Simulation summary

InGaZnO4 in the amorphous phase, O atom (bonded to 2 In and 2 Ga; 3.29 Å from the defect) at interstitial H (charge -1; as H on metal; nearest metals Ga at 1.8 Å, In at 2.0 Å, Ga at 2.9 Å, In at 2.9 Å and In at 3.0 Å) | r2SCAN (remark: not checked against measurements; a learned potential made the glass; usually not the lowest form at this charge; without the cell's charged background, about 0.2 eV higher per unit of positive charge; with the core hole its sign may differ) | initial-state O 1s binding-energy shift (relative to its element's mean in the defect-free film): -0.04 eV | initial-state O 1s binding-energy shift (relative to the same atom without the defect): -0.15 eV